Computed values

## C in Fd-3m, (110) surface, 8.8 Å film, hydrogen-capped
r2SCAN+rVV10 results
remark: doubtful: it includes the strain energy of another functional's geometry
surface energy relative to the bulk and H2 molecules: -0.574 J/m²

## silicon (111) surface, slab thickness 15.8 Å, H-passivated
DFT-LDA results
surface energy relative to the bulk and H2 molecules: 0.120 J/m²

## SiSn (110) surface in F-43m, slab thickness 6.4 Å, H-passivated
DFT (PBEsol) results
remark: doubtful: it includes the strain energy of another functional's geometry
surface energy relative to the bulk and H2 molecules: 0.296 J/m²

## 2H-silicon carbide (10-10) surface in P6₃mc, slab thickness 10.6 Å, H-passivated
DFT (PBE) results
remark: doubtful: it includes the strain energy of another functional's geometry
surface energy relative to the bulk and H2 molecules: -0.030 J/m²

## SiGe (10-10) surface in R-3m, slab thickness 5.7 Å, H-passivated
r2SCAN meta-GGA results
remark: doubtful: it includes the strain energy of another functional's geometry
surface energy relative to the bulk and H2 molecules: 0.343 J/m²

## ST12 germanium (001) surface, slab thickness 5.4 Å, H-passivated
PET-OMat-S (machine-learned potential) results
surface energy relative to the bulk and H2 molecules: 0.341 J/m²

## alpha-tin (111) surface in Fd-3m, slab thickness 3.8 Å, H-passivated
optB88-vdW results
surface energy relative to the bulk and H2 molecules: 0.392 J/m²

## Si₃GeSn₂ (100) surface in I-4m2, slab thickness 6.2 Å, H-passivated
DFT (PBEsol) results
surface energy relative to the bulk and H2 molecules: 0.265 J/m²

## SnGe₃ (10-10) surface in P-3m1, slab thickness 7.2 Å, H-passivated
DFT-LDA results
remark: doubtful: it includes the strain energy of another functional's geometry
surface energy relative to the bulk and H2 molecules: 0.170 J/m²

## SnGe (11-20) surface in R-3m, slab thickness 6.6 Å, H-passivated
DFT (PBE) results
surface energy relative to the bulk and H2 molecules: 0.288 J/m²

## SnSiGe2 in P3m1, (11-20) surface, 8.2 Å film, hydrogen-capped
DFT-LDA results
remark: doubtful: it includes the strain energy of another functional's geometry
surface energy relative to the bulk and H2 molecules: 0.081 J/m²

## SnSi₂Ge₃ (010) surface in Imm2, slab thickness 12.1 Å, H-passivated
DFT-LDA results
remark: doubtful: it includes the strain energy of another functional's geometry
surface energy relative to the bulk and H2 molecules: 0.093 J/m²

## Ge₄Si (100) surface in C2/m, slab thickness 11.4 Å, H-passivated
DFT (PBE) results
remark: doubtful: it includes the strain energy of another functional's geometry
surface energy relative to the bulk and H2 molecules: 0.422 J/m²

## SnSi3 in Fmm2, (010) surface, 14.5 Å film, hydrogen-capped
optB88-vdW results
surface energy relative to the bulk and H2 molecules: 0.313 J/m²

## SnGe₂ (11-20) surface in P3m1, slab thickness 4.2 Å, H-passivated
DFT (PBE) results
remark: doubtful: it includes the strain energy of another functional's geometry
surface energy relative to the bulk and H2 molecules: 0.370 J/m²

## Sn₂GeSi (11-20) surface in R3m, slab thickness 8.6 Å, H-passivated
MACE-MPA-0 (machine-learned potential) results
surface energy relative to the bulk and H2 molecules: 0.302 J/m²